First-principles data

We ran r2SCAN on sinoite (Si2N2O) (-0.5% [001] uniaxial strain) (remark: without LO-TO splitting) and found that its highest optical phonon frequency at Γ is 1086 1/cm. When Pd8Te in I4/mmm (-2% [001] uniaxial strain) is calculated with r2SCAN (remark: without LO-TO splitting), the highest optical phonon frequency at Γ is 183 1/cm. We ran r2SCAN0 on MgGa2Se4 in Fd-3m and found that its average volume per atom is 22.5 Å³/atom. When SrMgZn5 in I-4m2 is calculated with HSE06, the D(E) averaged from about 0.2 eV below to about 0.2 eV above EF is 0.215 states/eV per atom. When GaMg2Ge in R3m is calculated with HISS, the D(E) averaged from about 0.2 eV below to about 0.2 eV above EF is 0.313 states/eV per atom and the average Fermi velocity is 9.556 10⁵ m/s. We ran PET-OMat-S (machine-learned potential) on Cs4TlI3Cl2 in P1 and found that its G_VRH is 4.39 GPa, its E_VRH is 11.27 GPa, its largest normal-mode wavenumber at the simulation cell's Brillouin-zone center is 107.9 1/cm, its ΔE_mix vs. I4 Cs4TlCl5 and I4 Cs4TlI5 is 12.05 meV/atom, its Poisson's ratio (Hill) is 0.283 and its longitudinal sound speed in the polycrystalline material is 1.959 km/s. We ran r2SCAN+D3(BJ) on Se5S3 in P1 (remark: without LO-TO splitting) and found that its highest optical phonon frequency at Γ is 417 1/cm. We ran BLYP on ordered Cd0.2Hg0.4Zn0.4O in R3m and found that its calculated E_gap is 0.00 eV. We ran HSE06 on La2IrAg in P4/mmm (remark: without LO-TO splitting) and found that its highest optical phonon frequency at Γ is 151 1/cm. We ran rVV10 on TiSnS2Se2 in P-3m1 (remark: without LO-TO splitting) and found that its highest optical phonon frequency at Γ is 296 1/cm. We ran PET-OMAD-S (machine-learned potential) on K3La2YTe6 in C2/m and found that its heat of formation is -1.35 eV atom⁻¹. We ran HISS on Ti3Co2Ir3 in P-62m (-2.4% [0001] uniaxial strain) and found that its D(E) averaged from about 0.2 eV below to about 0.2 eV above EF is 0.660 states/eV per atom, its E(ε) − E(0) is 8.537 meV/atom and its applied uniaxial stress (σ > 0 for tension) is -8.825 GPa.